First-principles data

Q: What does DFT (r2SCAN) give for 4H-SiC (P63mc) (started as P63mc) (remark: doubtful: it includes the strain energy of another functional's geometry)?
A: The relative energy E_rel (reference: R3m structure) is -0.49 meV per atom.